First-principles data

## decomposition of surface-bound BH₃ to surface-bound BH₂ and H on Mo(110) with 10.7 coadsorbed O atoms per nm², slab area 1.12 × 10⁻¹⁴ cm² per cell
harmonic transition-state theory on RPBE//rev-vdW-DF2 results
remark: the layer rearranges into a higher form than its reference, and a lower one may exist; the layer has a lower arrangement that the search missed
log10 of the forward rate constant in s⁻¹ (200 °C): 11.8
log10 of the forward rate constant in s⁻¹ (300 °C): 12.1
log10 of the forward rate constant in s⁻¹ (400 °C): 12.2

## cyclo[C(CHO)CHCHCHCH]* → cyclo[C(CO)CHCHCHCH]* + H* on Rh(100)
harmonic transition-state theory on optB88-vdW//rev-vdW-DF2 results
remark: the same calculation in rev-vdW-DF2 missed its lab check on barriers
log10 of the forward rate constant in s⁻¹ (200 °C): 5.8
log10 of the forward rate constant in s⁻¹ (300 °C): 7.0
log10 of the forward rate constant in s⁻¹ (400 °C): 7.9
log10 of the backward rate constant in s⁻¹ (300 °C, per site at unit coverages): 6.1

## reaction Ir(C2H4)2(acac)* → Ir(C2H4)(acac)* + C2H4* on Ir(111) precovered with 6.2 CH3 per nm², 1.61 nm² cell, acac: acetylacetonate
harmonic transition-state theory on optB88-vdW//rev-vdW-DF2 results
remark: the same calculation in rev-vdW-DF2 missed its lab check on clean surfaces' barriers; a lower path may have been missed; no saddle was found on the path; may be too fast, as any rise to the separated fragments isn't counted
log10 of the forward rate constant in s⁻¹ (200 °C): -7.1
log10 of the forward rate constant in s⁻¹ (300 °C): -3.5
log10 of the forward rate constant in s⁻¹ (400 °C): -1.0
log10 of the reaction probability per collision from the gas (300 °C, if the layer doesn't block it): -13.7

## reaction Ni(acac)2* → Ni(CH3C(O)CHC(CH2)O)(acac)* + H* on Ni/Si-terminated NiSi(111) precovered with 2.6 H per nm², 1.54 nm² cell, acac: acetylacetonate
harmonic transition-state theory on RPBE//rev-vdW-DF2 results
remark: may be too fast, as any rise to the separated fragments isn't counted; the reactant is unbound in this method, so this means little
log10 of the forward rate constant in s⁻¹ (200 °C): -3.8
log10 of the forward rate constant in s⁻¹ (300 °C): -1.1
log10 of the forward rate constant in s⁻¹ (400 °C): 0.8

## reaction Ru(Me-amd)2(CO)2* → Ru(CH3NC(CH3)NCH2)(Me-amd)(CO)2* + H* on Ru(0001) precovered with 5.7 CO per nm², 1.59 nm² cell, Me-amd: N,N'-dimethylacetamidinate
harmonic transition-state theory on rev-vdW-DF2 results
remark: this method missed its lab check on clean surfaces' barriers; may be too fast, as any rise to the separated fragments isn't counted
log10 of the forward rate constant in s⁻¹ (200 °C): 8.6
log10 of the forward rate constant in s⁻¹ (300 °C): 9.4
log10 of the forward rate constant in s⁻¹ (400 °C): 10.0
log10 of the reaction probability per collision from the gas (300 °C, if the layer doesn't block it): 0.0